Simulation summary

r2SCAN meta-GGA gives the (010) facet of orthorhombic YRhGa in #62 (d_slab = 8.5 Å) an average nearest-neighbor distance of 2.621 Å, a height difference between the highest and lowest nuclei in the film of 6.522 Å and a shortest interatomic distance of 2.497 Å.

rev-vdW-DF2 predicts that the (100) facet of D022 niobium trialuminide in #139 (d_slab = 5.7 Å) has a near-Fermi-level density of states (DOS, window half-width ≈ 0.2 eV) of 0.698 states/eV per atom.

PBEsol+D3(BJ) gives orthorhombic distrontium cuprate in #71 a near-Fermi-level density of states (DOS, window half-width ≈ 0.4 eV) of 0.126 states/eV per atom.

HSEsol+SOC gives stannite copper zinc germanium selenide a calculated occupied-unoccupied gap of 0.821 eV.

optPBE-vdW gives trigonal Ag8Cu in #164 a near-Fermi-level density of states (DOS, window half-width ≈ 0.4 eV) of 0.262 states/eV per atom.

r2SCAN meta-GGA gives monoclinic ordered Cd0.6Hg0.4Se0.4Te0.6 in #8 a formation energy per atom of -0.45 eV atom⁻¹.

r2SCAN meta-GGA gives the (001) facet of tetragonal Fe3Co2 in #139 (d_slab = 14.1 Å) an E_vac − EF of 3.83 eV.

SG4 predicts that In5NAs3Sb in R3m (remark: doubtful: it includes the strain energy of another functional's geometry) has a formation energy per atom of 0.09 eV atom⁻¹.

PET-MAD-S 1.6 (machine-learned potential) gives TaW2Mo4 in I4mm a single-crystal elastic constant C44 of 94.61 GPa, a Hill-averaged Poisson ratio of 0.285, a polycrystalline longitudinal elastic wave velocity vl of 4.850 km s⁻¹, a transverse wave speed cT in a polycrystalline solid of 2.659 km s⁻¹ and an elastic Debye temperature θD of 349.4 K.

r2SCAN meta-GGA gives a palladium-on-titanium substitution in NiAs-type titanium monoselenide (on 1 of 18 sublattice sites) a lattice constant a of 3.493 Å, a lattice constant c of 6.616 Å, a mean dopant–neighbour distance over the 6 closest atoms of 2.640 Å and a ΔV/V (per-atom volumes) of 1.859 %.

HSE12s gives a neutral Zn vacancy in BaZnGa in P63/mmc (24-atom cell) a near-Fermi-level density of states (DOS, window half-width ≈ 0.4 eV) of 0.708 states/eV per atom.

r2SCAN meta-GGA gives CuGaSnSiO6 in R3 a cell volume per atom of 10.2 Å³ per atom.

HSE12s predicts that the (311) facet of cubic Y3Al in #221 (d_slab = 8.5 Å) has a calculated Eg of 0.00 eV.

DFT (PBEsol) gives trigonal CaSnTeO6 in #149 a calculated Eg of 2.68 eV.

PBE0-1/3 predicts that a magnesium-on-vanadium substitution in palmierite-type barium orthovanadate (on 1 of 4 sublattice sites) has a calculated occupied-unoccupied gap of 3.356 eV, a total spin moment per cell of 3 Bohr magnetons and a largest single-site spin moment (m_max) of 0.842 Bohr magnetons.

r2SCAN meta-GGA predicts that a neutral gallium-on-phosphorus antisite defect (site 1 of 2) in monoclinic ordered GaP0.5As0.25Sb0.25 in #6 (calculated in a cell of 32 atoms) has an average outward displacement of the defect's nearest neighbors of 0.038 Å and a maximum host-atom displacement Δr_max of 0.143 Å.

DFT-LDA gives chalcopyrite cadmium germanium arsenide a calculated Eg of 0.00 eV. Experiment gives it a band gap of 0.53 eV (0 K).

DFT (PBEsol) gives a neutral Ru interstitial in Ca2RuRh3Si4 in P-4m2 (30-atom cell) a near-Fermi-level density of states (DOS, window half-width ≈ 0.4 eV) of 0.391 states/eV per atom.

rVV10 predicts that a neutral gallium vacancy defect (site 2 of 4) in orthorhombic ordered GaSe0.75S0.25 in #26 (calculated in a cell of 32 atoms) (remark: doubtful: the moment doesn't fit the electron count, so bands are partly filled on this k-mesh) has a total spin moment per cell of 0.582 Bohr magnetons and a largest single-site spin moment (m_max) of 0.127 Bohr magnetons.

HISS predicts that the (010) surface of Ga2SeTe2 in Cc (7.0 Å film) has a conduction band minimum below the vacuum level of 3.75 eV.

r2SCAN meta-GGA gives a neutral nickel vacancy defect (site 2 of 5) in tetragonal TaMnNi14 in #123 (32-atom supercell, elemental reference states) (remark: doubtful: it includes the strain energy of another functional's geometry) a defect formation energy of 1.07 eV.

PET-OMat-S (machine-learned potential) gives monoclinic ordered Mo0.5W0.5Ni4 in #10 a formation energy per atom of 0.13 eV atom⁻¹.

HSE06 hybrid DFT gives the (11-20) facet of rhombohedral MgPbS2 in #166 (d_slab = 9.7 Å) a calculated Eg (direct) of 1.320 eV.

DD-r2SCANH gives tetragonal Ba2CrO3F in #129 a calculated max. energy gap near EF of 3.795 eV, a calculated occupied-unoccupied gap of 3.795 eV and a largest single-site spin moment (m_max) of 2.831 Bohr magnetons.